The reaction N(surface) + 3/2 F2(g) → 3 F(surface) + 1/2 N2(g) on initially bare (100) surface of ZrN after replacing 7.2 N per nm² with 3 F each (simulation cell with a 0.84 nm² cross-section parallel to the surface) was studied in rev-vdW-DF2//r²SCAN+rVV10 (remark: not checked against measurements; a rebuilt layer, which a real surface needn't reach), where its mean reaction energy (from zero up to this coverage) equals -10.80 eV.

The reaction HF(g) → HF(surface, split or whole) on bare ZrO<sub>2</sub>(001) (monoclinic, rearranged, 5.6 HF adsorbed per nm²) (simulation cell with a 1.07 nm² cross-section parallel to the surface) was studied in HSE06//r²SCAN+rVV10 (remark: not checked against measurements; a rebuilt layer, which a real surface needn't reach), where its mean reaction energy (from zero up to this coverage) equals -1.82 eV and its mean reaction energy (from 2.8 per nm² up to this coverage) equals -1.55 eV.